Calculated properties

H5KNa2Zn (Immm, No. 71) by DFT (PBEsol) -> directionally averaged hole effective mass (harmonic mean) 0.461 m₀, polycrystalline shear modulus in the Voigt-Reuss-Hill approximation 20.24 GPa, Young's modulus E in the Hill approximation 49.64 GPa, ν_VRH 0.226, longitudinal sound velocity v_l (polycrystalline) 5.037 km s⁻¹
BPt (P6_3/mmc, No. 194) by SOGGA -> formation energy per atom 0.0 eV/atom
Al3As4BGa2N2 (Cm, No. 8) by DFT (PBEsol) -> density of states within about 0.4 eV of the Fermi energy 0.100 states/eV per atom
Rb2HgSiSe4 (I-42m), on the lattice of K2HgSiSe4 by DFT (PBEsol) (remark: without LO-TO splitting) -> highest-frequency Γ mode without LO–TO splitting 395 cm^-1
CdZn3Se3Te (R3m) by revTPSS -> mean atomic volume 25 Å³/atom
Co10NbTa (C2/m, No. 12) by r2SCAN meta-GGA -> mean atomic volume 12 Å³/atom
In2O3 (C2/m, No. 12), +1.5% [100] uniaxial strain by PET-OMAD-S (machine-learned potential) -> E_strained − E_unstrained 0.838 meV/atom, uniaxial stress σ (positive in tension) 1.459 GPa
Hg4SeTe3 (P3m1, No. 156) by DFT-LDA -> mean atomic volume 32 Å³/atom
AgIn2Nb (P4/mmm, No. 123) by HSE06 hybrid DFT -> Debye temperature Θ_D from the average sound velocity 304.9 K
MoSi2-type AlAu2 (I4/mmm, No. 139), +1.6% strain along [110], no Poisson relaxation by HSE06 hybrid DFT -> lowest zone-centre optic mode frequency (negative when imaginary) 78.72 cm^-1
AlGa2InSb4 (C2/m, No. 12) by HSE06 hybrid DFT -> calculated VBM–CBM gap 0.0 eV
CaPt2ScTi (I-4m2, No. 119) by r²SCAN+SOC -> mean atomic volume 21 Å³/atom
CaGa2Rh3 (P6/mmm, No. 191) by DFT (PBEsol) -> mean atomic volume 17 Å³/atom
beta-Ga2Se3 (Cc, No. 9), (001)-plane biaxial strain: +1.6%, cell clamped out of plane by HSE06 hybrid DFT -> calculated VBM–CBM gap 2.1 eV; vs expt.: unstrained Ga2Se3 (β, Cc): band gap 1.98 eV (300 K, electrical)
InAl2PAs2 (Imm2), at 0.5 GPa by PET-MAD-S 1.6+D3(BJ) (machine-learned potential) -> average lattice thermal conductivity at room temperature 26.01 W m-1 K-1, Tr(κ_L)/3 at room temperature with zero isotopic mass variance 26.06 W m-1 K-1
Au8NbTa (Cmmm, No. 65) by DFT (PBEsol) -> density of states within about 0.2 eV of the Fermi energy 0.449 states/eV per atom
GeS2Se6Sn3 (P3m1, No. 156) by r²SCANh -> calculated VBM–CBM gap 0.7 eV
AgCuSc2Se4 (I-42m, No. 121), +1.5% [001] uniaxial strain by HISS+SOC -> calculated minimum direct band gap 2.649 eV
Al4AsInSb4 (R3m, No. 160) by r2SCAN meta-GGA (remark: without LO-TO splitting) -> highest-frequency Γ mode without LO–TO splitting 355 cm^-1
AuCuPt2 (P4/mmm, No. 123), in the Ni2AuCu lattice by r²SCAN-L -> calculated VBM–CBM gap 0.0 eV
MgK2ZnF6 (Fm-3m) by SevenNet-l3i5 (machine-learned potential) -> longitudinal sound velocity v_l (polycrystalline) 5.918 km s⁻¹, polycrystalline shear wave velocity 3.304 km s⁻¹, Debye temperature Θ_D from the average sound velocity 457.7 K
La3RuZn2 (P4/mmm, No. 123), -2.4% (001) biaxial strain by OFR2 -> density of states within about 0.2 eV of the Fermi energy 0.974 states/eV per atom, E_strained − E_unstrained 7.135 meV/atom, mean in-plane normal stress in the tension-positive convention -1.631 GPa
Heusler AlNbRu2 by PBEsol+DMFT -> highest long-lived on-site d-electron moment in the paramagnetic (PM) phase 0.022 μ_B, max. d-shell μ_inst 1.649 μ_B
BeCd2PbS4 (I-42m, No. 121) by DFT (PBEsol) -> static dielectric constant ε_0 13